DFT results

| formula | symmetry | system | theory | remark | result |
|---|---|---|---|---|---|
| Tl₄CdHgSi₂Se₈ | P4̄2m, no. 111 | - | MVS | doubtful | 589 nm extinction coefficient 0.057 |
| AuBi2S3F | P21/m | - | r2SCAN | doubtful | 589 nm extinction coefficient 1.907 |
| CoPS | Pca21 | - | PBEsol | doubtful: two programs disagree under PBEsol | 589 nm extinction coefficient 2.183 |
| GeAsS₃ | C2/m, no. 12 | - | r2SCAN+rVV10 | doubtful | 589 nm extinction coefficient 0.165 |
| chalcopyrite silver gallium diselenide | - | [001]–[110] shear strain: +3.38% | HSE06 | doubtful: two programs disagree under PBEsol | 589 nm extinction coefficient 0.214 |
| SnAsS₃ | C2/m, no. 12 | - | evGW0@r2SCAN | doubtful | 589 nm extinction coefficient 0.000; real part of the complex refractive index at 193 nm 1.740 |
| FeTi₂Si₂ | C2/m, no. 12 | -3% equibiaxial strain in (001) | PBEsol | doubtful: two programs disagree under PBEsol | 589 nm extinction coefficient 2.966 |
| Zr4RuCo | I422 | - | r2SCAN | doubtful: two programs disagree under PBEsol | 589 nm extinction coefficient 3.492 |
| Cd2Sn2STe3 | P4mm | on the lattice of Pb2Sn2STe3 | r2SCAN | doubtful | 589 nm extinction coefficient 2.483 |
| Pb₄SSe₂Te | Fmmm, no. 69 | - | PBEsol | doubtful | 589 nm extinction coefficient 3.697 |
| Tl₄CdHgSi₂Te₈ | P4̄2m, no. 111 | - | PBEsol | doubtful | 589 nm extinction coefficient 1.355 |
| FeAs (iron monoarsenide) | I4₁md, no. 109 | - | PBEsol | doubtful: two programs disagree under PBEsol | 589 nm extinction coefficient 2.629 |
| TaV2Ge2 | P4/mbm | - | r2SCAN | doubtful: two programs disagree under PBEsol | 589 nm extinction coefficient 2.995 |
| C40 moly disilicide | - | - | HSE06 | doubtful: two programs disagree under PBEsol | 589 nm extinction coefficient 1.263 |
| Ag₂Bi₂ZrO₄Se₂ | I4/mmm, no. 139 | +1.5% equibiaxial strain in (001) | r2SCAN | doubtful | 589 nm extinction coefficient 0.925 |
| CdHg₃MgSe₅ | Imm2, no. 44 | under 4.5 GPa | EV93 | doubtful | 589 nm extinction coefficient 0.414; real part of the complex refractive index at 193 nm 2.277 |